{"compound": "reaction Mo(N(CH3)2)2* → Mo(N(CH3)2)* + N(CH3)2* on Si-terminated tetragonal MoSi2(112)", "method": "rev-vdW-DF2", "remark": "this method missed its lab check; no saddle was found on the path", "energy of the proposed path's top above the adsorbed reactant [eV]": 0.89}
{"compound": "methylated amorphous SiO2 (a model of SiOCH), with 2.8 Si-CH3 and 1.4 OH per nm²", "system": "reaction [C2H3O2]* + Ru(PhEt)(Et-chd) → [C2H3O2]Ru(PhEt)* + Et-chd (Ru(PhEt)(Et-chd) = (1-ethyl-1,4-cyclohexadiene)(ethylbenzene)ruthenium) at a full inhibitor layer of acetic acid (bound by AcOH + OH* → C2H3O2* + H2O; 0.7 per nm²), 1.45 nm² cell", "method": "rev-vdW-DF2//r2SCAN+rVV10", "remark": "not checked against measurements; one patch of a glass that a learned potential made; the slab may have a lower form", "reaction energy (from the separated reactants to the separated products) [eV]": 2.93}
{"compound": "the gas-phase abstraction Ru(chd)(CO)3 + NH2 → Ru(cyclo[CH2CHCHCHCHCH])(CO)3 + NH3", "system": "chd: 1,3-cyclohexadiene", "method": "transition-state theory with Eckart tunneling on PW6B95-D3(BJ)//ωB97X-D3(BJ)", "remark": "not checked against measurements", "log10 of the rate constant in cm³ molecule⁻¹ s⁻¹ (100 °C, high-pressure limit)": -13.8, "log10 of the rate constant in cm³ molecule⁻¹ s⁻¹ (200 °C, high-pressure limit)": -13.7, "log10 of the rate constant in cm³ molecule⁻¹ s⁻¹ (300 °C, high-pressure limit)": -13.5, "log10 of the rate constant in cm³ molecule⁻¹ s⁻¹ (400 °C, high-pressure limit)": -13.4}
{"compound": "amorphous Al2O3 with 7.2 OH per nm²", "system": "reaction O-H* + PH3 → O-PH2* + H2, 1.11 nm² cell", "method": "HSE06-D3(BJ)//r2SCAN+rVV10", "remark": "r2SCAN+rVV10 missed its lab check on barriers; includes a surface proton's move; one patch of a glass that a learned potential made; other bonds change too; the slab has a lower form", "activation barrier (from the adsorbed state) [eV]": 2.46}
{"compound": "monoclinic HfO2", "space_group": "P21/c", "system": "Zr on Hf's site next to interstitial H, net spin 0 μB at charge +1 and 1 μB at charge 0", "method": "HSE06", "remark": "one charge is never the lowest (negative U)", "transition level above valence band (+1/0) [eV]": 5.14, "transition level below conduction band (+1/0) [eV]": 0.58}
{"compound": "gaseous ClNO⁺", "system": "doublet, in loosely held pieces, cation of: nitrosyl chloride", "method": "ωB97X-D3(BJ)", "harmonic wavenumber (mode 1 of 3 in ascending order) [cm-1]": 156, "harmonic wavenumber (mode 2 of 3 in ascending order) [cm-1]": 291, "harmonic wavenumber (mode 3 of 3 in ascending order) [cm-1]": 2412}
{"compound": "beta-PdCu", "method": "RPBE", "remark": "not checked against measurements", "squared Drude plasma energy [eV²]": 30.9}
{"compound": "NaCl-type Al0.75Sc0.25N with Ga substituting 8.33% of the cations", "system": "0 GPa, Al32Sc12Ga4N48 quasirandom supercell, single configuration", "method": "r2SCAN", "remark": "the same calculation in r2SCAN+rVV10 missed its lab check", "energy relative to the wurtzite phase [meV per formula unit]": 247.5}
{"compound": "wz-GaN with a cation-site Lu concentration of 16.7%", "system": "(0001) film, in-plane biaxial strain 0%, a single quasi-random Ga40Lu8N48 configuration", "method": "r2SCAN+rVV10", "remark": "not checked against measurements", "electromechanical coupling kt² [%]": 4.9}
{"compound": "reaction CF3CH2CHF2(g) → CHF2CH2CF2(g) + F(g)", "system": "parent molecule: 1,1,1,3,3-pentafluoropropane", "method": "ωB97M-V//ωB97X-D3(BJ)", "remark": "not checked against measurements", "bond dissociation energy at 0 K [eV]": 5.43}
{"compound": "tungsten carbide", "space_group": "No. 187", "system": "Ag diffusion via vacancies, substitutional on the W site, paired with a W vacancy, chemical potentials limited by the elemental phases or spontaneous vacancy formation, competing compounds neglected", "method": "optB86b-vdW on r2SCAN geometries", "remark": "the same calculation in r2SCAN missed its lab check; diffusion in real samples may be far faster", "activation energy of diffusion with equilibrium vacancies (W-rich) [eV]": 9.40, "activation energy of diffusion with equilibrium vacancies (C-rich) [eV]": 8.91}
{"compound": "amorphous InGaZnO4 cooled from the melt at 270 K/ps", "system": "Zn atom (bonded to 4 O; 3.41 Å from the defect) at interstitial H (charge +1; as a hydroxyl; nearest metals Ga at 2.4 Å, Zn at 2.5 Å, Zn at 2.6 Å, In at 2.9 Å and Zn at 2.9 Å)", "method": "r2SCAN", "remark": "not checked against measurements; a learned potential made the glass; includes a lasting rearrangement of the glass; without the cell's charged background, about 0.2 eV higher per unit of positive charge; with the core hole its sign may differ", "initial-state Zn 1s binding-energy shift (relative to its element's mean in the defect-free film) [eV]": 0.07, "initial-state Zn 1s binding-energy shift (relative to the same atom without the defect) [eV]": 0.03}
{"compound": "pristine Co(0001)", "system": "surface Co atom (bonded to 9 Co, and to Mo of the adsorbate; 0.2 Å below the adsorbate-free surface's top heavy atom) beside the adsorbed product of the step MoF6 → MoF5* + F*, areal coverage of 1.19 per square nanometer", "method": "r2SCAN ΔSCF on r2SCAN+rVV10 geometries", "remark": "its lab check passed, but had no case like this; its calibration, in a metal, may not carry over; the product may have lower forms; about the mean of a spin-split line", "core-level Co 2p3/2 binding energy (from the Fermi level, calibrated to one measured line) [eV]": 778.33}
{"compound": "HfZrO4", "space_group": "Pc", "system": "S on O's site, polar orthorhombic phase, Hf and Zr in alternate (001) planes, charge 0, on the O site with 2 Hf at 2.04 to 2.14 Å and 1 Zr at 2.17 Å, atom: Zr with 6 O at 2.03 to 2.34 Å and 1 S at 2.50 Å, 2.5 Å from the defect", "method": "PBEsol ΔSCF on r2SCAN geometries", "remark": "such values missed their lab check, which had only other elements", "core-level Zr 3d binding-energy shift (relative to the perfect crystal) [eV]": -0.36}
{"compound": "Co_Si at the Σ11 (113)[1-10] symmetric tilt grain boundary in CaF2-type CoSi2", "system": "1 antisite/0.94 nm²", "method": "RPBE", "remark": "not checked against measurements; the fracture surfaces are metastable", "Rice-Wang change in the work of separation per antisite atom (negative if embrittling) (antisite atom left where the cleavage finds it) [eV]": 0.60}
{"compound": "CH3C adsorbed on Al-terminated RuAl(100)", "method": "rev-vdW-DF2", "remark": "this method missed its lab check", "formation energy (against CH4(g) and H2(g)) [eV]": 2.73}
{"compound": "titanium disilicide", "space_group": "No. 63", "system": "Si monovacancy", "method": "r2SCAN + transition-state theory with r2SCAN vibrations", "remark": "this method missed its lab check on diffusion in compounds", "log10 of the defect's own diffusion coefficient in cm²/s at 300 °C (along b)": -16.5}
{"compound": "an isolated pair of neutral Sb and Lu atoms", "system": "lowest electronic state found, head-on collision, by centre-of-mass energy", "method": "scalar-relativistic MP2", "remark": "not checked against measurements", "distance of closest approach (at 1 eV) [Å]": 2.055, "distance of closest approach (at 3 eV) [Å]": 1.962, "distance of closest approach (at 10 eV) [Å]": 1.772, "distance of closest approach (at 30 eV) [Å]": 1.529, "distance of closest approach (at 100 eV) [Å]": 1.242}
{"compound": "gas-phase reaction SeI2 + NH3 → SeI(NH2) + HI", "method": "transition-state theory on ωB97M-V//PBE0-D3(BJ)", "remark": "not checked against measurements; the barrier from the reactants' complex may be much higher", "log10 of the rate per molecule in s⁻¹ under 100 Pa of the co-reactant (200 °C)": -5.4, "log10 of the rate per molecule in s⁻¹ under 100 Pa of the co-reactant (300 °C)": -4.1, "log10 of the rate per molecule in s⁻¹ under 100 Pa of the co-reactant (400 °C)": -3.1}
{"compound": "the gas-phase ligand exchange BBr3 + AlH3 → BHBr2 + AlH2Br", "method": "PW6B95-D3(BJ)//ωB97X-D3(BJ)", "remark": "not checked against measurements", "reaction enthalpy at 298 K [kJ/mol]": -99.9}
{"compound": "Ag3 Pt1", "space_group": "No. 221", "system": "no grain boundaries, completely diffuse surface scattering, orientation average", "method": "RPBE + a Boltzmann size-effect model", "remark": "not checked against measurements; its bulk resistivity comes from a calculation that missed its lab check", "square-wire resistivity at 295 K (5 nm wide) [μΩ cm]": 25.2, "square-wire resistivity at 295 K (10 nm wide) [μΩ cm]": 14.3, "square-wire resistivity at 295 K (20 nm wide) [μΩ cm]": 8.74, "square-wire resistivity at 295 K (50 nm wide) [μΩ cm]": 5.31}
{"compound": "the aqueous cleavage of the Si-Si bond of SiHF-Si on an edge of a ten-atom cage cut from silicon and capped with H, as on a (100) face (a cluster model of silicon) by HF2⁻", "system": "3 further explicit waters, etchant at 1 mol/L, associative path", "method": "PBE0-D3(BJ)/SMD//B3LYP-D4", "remark": "this method missed its lab check; the change with temperature is unreliable; B3LYP-D4 and ωB97M-V disagree, so the saddle may be misplaced", "log10 of the Eyring rate per bond in s⁻¹ (80 °C, 1 mol/L of etchant)": -0.3}
{"compound": "reaction of MoO2I2 gas with 2 SiH4 gas to form solid molybdenum, 2 SiO(g), 3 H2(g) and 2 HI(g)", "method": "ωB97M-V with measured sublimation enthalpies", "remark": "this method missed its lab check", "reaction enthalpy at 298 K [eV]": 1.31}
{"compound": "GaEt3 adsorbed on bare Ru(0001)", "system": "coverage 0.99 per nm², reacted: split into GaC2H5 (on Ru) and 2 × C2H5 (on Ru), 2 Ga-C bonds opened", "method": "vdW-DF2", "remark": "the same calculation in r2SCAN+rVV10 missed its lab check; other products may be lower", "reactive adsorption energy from the gas (negative if exothermic) [eV]": -1.84}
{"compound": "hydroxylated ZrO2(-111) in the monoclinic phase, with 4.5 bridging OH/nm²", "system": "reaction [C6H5N]H* + HfCl4 → [C6H5N]HfCl3* + HCl at a full inhibitor layer of aniline (bound by aniline + OH* → C6H6N* + H2O; 2.3 per nm²), 1.33 nm² supercell", "method": "HSE06-D3(BJ)//r2SCAN+rVV10", "remark": "not checked against measurements", "reaction energy (from the separated reactants to the separated products) [eV]": -1.27}
{"compound": "amorphous In-Zn oxide (In:Zn = 1:3)", "system": "O atom (bonded to 3 Zn; 2.91 Å from the defect) at an O vacancy holding one H (charge -1; as H on metal; the missing O was bonded to 4 Zn; nearest metals Zn at 1.3 Å, Zn at 1.7 Å, Zn at 1.7 Å, Zn at 2.8 Å and In at 3.3 Å)", "method": "HSE06 on r2SCAN geometries", "remark": "such values missed their lab check; a learned potential made the glass; it may ionize in a larger cell; metals trap two of the electrons, and in HSE06 such forms are almost never as stable as charge +1; includes a lasting rearrangement of the glass", "quadrupole coupling C_Q of ¹⁷O [MHz]": -2.84}
{"compound": "conversion of Ta(NH)F4* to Ta(HF)NF3* on N-terminated ε-TaN(10-11)", "method": "rev-vdW-DF2", "N-H distance in the transition state (breaking bond) [Å]": 1.40, "F-H distance in the transition state (forming bond) [Å]": 1.11, "magnitude of the transition state's imaginary frequency (rigid slab) [cm-1]": 525, "net Bader charge on the adsorbate in the transition state [e]": -0.90, "zero-point correction to the forward barrier [eV]": -0.15}
{"compound": "SF6 adsorbed on β-Si3N4(0001) with 6.0 F and 6.0 NH per nm²", "system": "coverage 0.67 per nm², intact", "method": "HSE06-D3//r2SCAN+rVV10", "remark": "not checked against measurements", "adsorption energy (negative if bound) [eV]": -0.26}
{"compound": "bare bixbyite In2O3(111) surface", "system": "reaction In* + 3 HCl(g) + NH3(g) → In vacancy holding 3 H + InCl3(NH3)(g) at a top In atom (originally bonded to 5 O), 1.78 nm² surface cell", "method": "rev-vdW-DF2//r2SCAN+rVV10", "remark": "not checked against measurements; the last uptake includes an O atom's return to its site", "overall reaction energy per atom removed [eV]": -2.46}
{"compound": "the gas-phase dissociation tBu → CMe2 + CH3", "system": "parent molecule: tert-butyl radical", "method": "CCSD(T)//ωB97X-D3(BJ)", "remark": "not checked against measurements; a ground state's spin is unsure", "bond dissociation energy at 0 K [eV]": 3.99}
{"compound": "diamond cubic silicon", "space_group": "No. 227", "system": "interstitial Cu next to C on a lattice site, μ_tot(q = 0) = 1 μB, μ_tot(q = -1) = 0 μB, q = 0 in a metastable atomic configuration", "method": "r2SCAN", "remark": "one charge is never the lowest (negative U); the pair isn't bound at some charges; such energies were too low in their lab check", "vertical photoionization energy (electron release from charge -1) [eV]": 0.63, "vertical emission energy if radiative (hole capture at charge -1) [eV]": 0.14}
{"compound": "the gas-phase dissociation TiF4(SMe2) → TiF4 + Me2S", "method": "ωB97M-V//ωB97X-D3(BJ)", "remark": "not checked against measurements", "bond dissociation energy at 0 K [eV]": 0.52}